First-principles data

Within r²SCAN+rVV10, InGaS3 [R3m] is found to have a sliding energy barrier of 2.01 meV/Å^2.